Calculated properties

LaRu2Zn2C [P4/mmm]; r2SCAN meta-GGA; unit-cell edge length a 4.109 angstrom; unit cell dimension c 5.615 angstrom; calculated density 8.473 g cm⁻³; ⟨dNN⟩ 2.335 angstrom
Ti3C2Ge [P63/mmc]; r2SCAN meta-GGA; unit-cell edge length a 3.089 angstrom; unit cell dimension c 17.82 angstrom; calculated density 5.418 g cm⁻³; ⟨dNN⟩ 2.215 angstrom; vs experiment: a = 3.07, c = 17.76 Å, density = 5.55 g/cm³
Al₂SiTe [I4̄2d]; r2SCAN meta-GGA; unit-cell edge length a 5.954 angstrom; unit cell dimension c 11.91 angstrom; calculated density 3.299 g cm⁻³; ⟨dNN⟩ 2.509 angstrom
TiYNO₂ [I2₁2₁2₁]; r2SCAN meta-GGA; unit-cell edge length a 5.460 angstrom; b-axis length 5.488 angstrom; unit cell dimension c 7.661 angstrom; calculated density 5.289 g cm⁻³; ⟨dNN⟩ 2.031 angstrom; average bond length from Ti to its 6 closest atoms 1.997 angstrom
Ta5W2 [R-3m]; r2SCAN meta-GGA; unit-cell edge length a 4.631 angstrom; unit cell dimension c 19.60 angstrom; calculated density 17.41 g cm⁻³; ⟨dNN⟩ 2.744 angstrom
As₂Se₃ [P3̄m1], at p = 1 GPa; HSE06+D3; unit-cell edge length a 3.718 angstrom; unit cell dimension c 9.407 angstrom; calculated density 5.701 g cm⁻³; ⟨dNN⟩ 2.623 angstrom; minimum first-shell distance around Se 2.589 angstrom; longest Se bond length in the first coordination shell 2.761 angstrom; vs experiment: As2Se3 (amorphous) at ambient pressure: density = 4.62 g/cm³ (290 K)
rocksalt CaSe, uniaxially strained by +0.5% along [111]; r2SCAN meta-GGA; unit-cell edge length a 5.948 angstrom; calculated density 3.758 g cm⁻³; ⟨dNN⟩ 2.974 angstrom; minimum first-shell distance around Se 2.974 angstrom; longest Se bond length in the first coordination shell 2.974 angstrom; average Poisson strain -0.128 %; vs experiment: CaSe (Fm-3m): a = 5.91 Å (host lattice for dilute Eu2+ doping); unstrained CaSe (cubic, Fm-3m): density = 3.8 g/cm³ (298 K)
MoSbBi [I4/mmm], +1% equibiaxial strain in (001); r2SCAN+D3(BJ); unit-cell edge length a 3.263 angstrom; unit cell dimension c 28.47 angstrom; calculated density 9.351 g cm⁻³; ⟨dNN⟩ 2.870 angstrom; minimum first-shell distance around Mo 2.661 angstrom; longest Mo bond length in the first coordination shell 3.263 angstrom
Sr₂BaSb₂ [P3̄m1]; DFT (PBEsol); unit-cell edge length a 5.634 angstrom; unit cell dimension c 7.092 angstrom; calculated density 4.737 g cm⁻³; ⟨dNN⟩ 3.371 angstrom
ordered GaP₀.₆Sb₀.₄ [R3m], +2% equibiaxial strain in (112̄0); r2SCAN meta-GGA; unit-cell edge length a 4.101 angstrom; unit cell dimension c 50.69 angstrom; calculated density 4.694 g cm⁻³; ⟨dNN⟩ 2.453 angstrom; minimum first-shell distance around P 2.379 angstrom; longest P bond length in the first coordination shell 2.492 angstrom
hexagonal MoTe₂, uniaxially strained by -1% along [0001]; r2SCAN+rVV10; unit-cell edge length a 3.545 angstrom; unit cell dimension c 14.03 angstrom; calculated density 7.637 g cm⁻³; ⟨dNN⟩ 2.720 angstrom; minimum first-shell distance around Te 2.720 angstrom; longest Te bond length in the first coordination shell 2.720 angstrom; vs experiment: unstrained MoTe2 (2H, P63/mmc): a = 3.519, c = 13.964 Å (slightly Te-deficient, MoTe2-x with x 0.01-0.1); unstrained MoTe2 (P63/mmc): density = 7.7 g/cm³
ordered Ge₀.₁₂₅Si₀.₈₇₅ [Amm2]; r2SCAN meta-GGA; unit-cell edge length a 3.867 angstrom; b-axis length 7.734 angstrom; unit cell dimension c 10.94 angstrom; calculated density 2.734 g cm⁻³; ⟨dNN⟩ 2.360 angstrom
Pd₅Rh [P4/mmm]; r2SCAN meta-GGA; unit-cell edge length a 2.754 angstrom; unit cell dimension c 11.64 angstrom; calculated density 11.94 g cm⁻³; ⟨dNN⟩ 2.727 angstrom; minimum first-shell distance around Pd 2.699 angstrom; longest Pd bond length in the first coordination shell 2.781 angstrom
MoVO₂ [R3̄m]; DFT (PBEsol); unit-cell edge length a 2.697 angstrom; unit cell dimension c 19.72 angstrom; calculated density 7.173 g cm⁻³; ⟨dNN⟩ 2.002 angstrom
Pt₃YP [P4mm], -2% equibiaxial strain in (001); r2SCAN meta-GGA; unit-cell edge length a 3.897 angstrom; unit cell dimension c 5.576 angstrom; calculated density 13.82 g cm⁻³; ⟨dNN⟩ 2.422 angstrom; minimum first-shell distance around Pt 2.246 angstrom; longest Pt bond length in the first coordination shell 2.355 angstrom
AlWNb [Imma]; r2SCAN meta-GGA; unit-cell edge length a 5.161 angstrom; b-axis length 5.175 angstrom; unit cell dimension c 7.428 angstrom; calculated density 10.17 g cm⁻³; ⟨dNN⟩ 2.733 angstrom
AgIrY₂C [P4/mmm]; r2SCAN meta-GGA; unit-cell edge length a 5.018 angstrom; unit cell dimension c 3.847 angstrom; calculated density 8.399 g cm⁻³; ⟨dNN⟩ 2.405 angstrom; average bond length from Ag to its 22 closest atoms 3.612 angstrom
MgZn3O4 [P-43m], at 4 GPa; r2SCAN meta-GGA; unit-cell edge length a 4.519 angstrom; calculated density 5.117 g cm⁻³; ⟨dNN⟩ 1.949 angstrom; minimum first-shell distance around O 1.942 angstrom; longest O bond length in the first coordination shell 1.962 angstrom; relative volume variation -2.562 %
GaAlSb2 [P-4m2]; r2SCAN meta-GGA; unit-cell edge length a 4.360 angstrom; unit cell dimension c 6.148 angstrom; calculated density 4.834 g cm⁻³; ⟨dNN⟩ 2.665 angstrom; shortest distance between gallium and a neighbouring atom 2.663 angstrom
SnAg₂MgTe₄ [I4̄]; HSE06 hybrid DFT; unit-cell edge length a 6.507 angstrom; unit cell dimension c 12.76 angstrom; calculated density 5.342 g cm⁻³; ⟨dNN⟩ 2.787 angstrom; minimum first-shell distance around Mg 2.797 angstrom; longest Mg bond length in the first coordination shell 2.797 angstrom
GaBAs₂ [P3m1]; r2SCAN meta-GGA; unit-cell edge length a 3.676 angstrom; unit cell dimension c 6.181 angstrom; calculated density 5.287 g cm⁻³; ⟨dNN⟩ 2.186 angstrom; minimum first-shell distance around B 2.087 angstrom; longest B bond length in the first coordination shell 2.222 angstrom
rutile-type ZrO2 [P42/mnm], +2% biaxial strain in the (001) plane; r2SCAN meta-GGA; unit-cell edge length a 4.967 angstrom; unit cell dimension c 3.221 angstrom; calculated density 5.149 g cm⁻³; ⟨dNN⟩ 2.111 angstrom; minimum first-shell distance around O 2.111 angstrom; longest O bond length in the first coordination shell 2.147 angstrom; vs experiment: unstrained ZrO2 (phase not stated): density = 6.1 g/cm³ (structural zirconia ceramic)
Ti₃Se [Cmcm]; r2SCAN meta-GGA; unit-cell edge length a 3.410 angstrom; b-axis length 9.531 angstrom; unit cell dimension c 8.016 angstrom; calculated density 5.674 g cm⁻³; ⟨dNN⟩ 2.589 angstrom
ordered In₀.₂Al₀.₈P [R3m]; HSE06 hybrid DFT; unit-cell edge length a 3.929 angstrom; unit cell dimension c 48.21 angstrom; calculated density 2.918 g cm⁻³; ⟨dNN⟩ 2.381 angstrom; minimum first-shell distance around P 2.354 angstrom; longest P bond length in the first coordination shell 2.548 angstrom